## SiO2 on Si0.75Ge0.25(001) strained to Si, Si atom (bonded to 3 O at 1.63 to 1.65 Å and 1 Si at 2.38 Å; 2.2 Å from the defect's centre; 0.1 Å into the amorphous SiO2 from the interface) at a Si vacancy (charge 0; 2.0 Å into the Si0.75Ge0.25 from the interface) in a stack
r2SCAN ΔSCF on HSE06 geometries results
remark: atoms' shifts narrowly missed their lab check; one small model of the interface; the alloy is an ordered stand-in; atoms move off their sites; the frozen core made Si's shifts 12% too large in test molecules; includes this model's interface dipole
ΔBE(Si 2p) vs. the interior average of defect-free Si0.75Ge0.25: 2.97 eV

## Si(001) with a SiO2 interlayer under HfO2 (model 2), Si atom (bonded to 1 F at 1.59 Å, 1 O at 1.63 Å and 2 Si at 2.32 to 2.33 Å; bonded to the added F; 0.6 Å into the Si from the Si/SiO2 interface at the channel's lower face) at a Si dangling bond (backed by two Si and one O) with added F (charge 0; at the Si/SiO2 interface at the channel's lower face) in a stack
r2SCAN ΔSCF on HSE06 geometries results
remark: atoms' shifts narrowly missed their lab check; one small model of the interface; the frozen core made Si's shifts 12% too large in test molecules
Si 2p binding energy shift with respect to the average in the interior of defect-free silicon: 1.82 eV